Computed values

Compound	Symmetry	Method	Computed smallest direct gap [eV]
tetragonal TlAlF4	P4/mmm	hybrid DFT (HSE06)	5.54
orthorhombic CsNa2Au3S3	Pmma	hybrid DFT (HSE06)	2.82
trigonal CsRb2KS4	P31m	hybrid DFT (HSE06)	2.67
orthorhombic In2SiH2Te2	Imm2	hybrid DFT (HSE06)	2.00